DFT results

TASK run on As dangling bond (backed by two Ga and one As) with O in place of the As near the interface of Al2O3 on As-terminated GaAs(001), in the GaAs layer, 1.2 Å from its lower arsenic-terminated (001) boundary with Al₂O₃ (interface 2) (remark: one site in one model; one charge is only metastable; a nearby site is lower; a lower state of another sort isn't counted; includes a wider rearrangement of the stack; the same calculation in HSE06 missed its lab check) finished: E(0/-1) − E_V, with E_V of GaAs = -0.08 eV